Computed values

## Y3IrAg2 [P-3m1]
GGA-PBEsol results
bulk elastic modulus: 97 GPa

## CoNi<sub>7</sub> [Cmmm]
MACE-MPA-0 (machine-learned potential) results
bulk elastic modulus: 218 GPa

## Ba<sub>5</sub>SrTe<sub>2</sub>Se<sub>4</sub> [C2/m]
GGA-PBEsol results
bulk elastic modulus: 38 GPa

## La<sub>2</sub>GaNiB<sub>2</sub>N<sub>2</sub> [P-4m2]
HSE results
bulk elastic modulus: 149 GPa